{"formula": "K2NaNiF6", "sg": "I4/mmm", "case": "(101) surface, ending in half a plane of Na over K", "xc": "r2SCAN+U", "outward relaxation of surface Na atoms relative to the slab center [Å]": -0.10}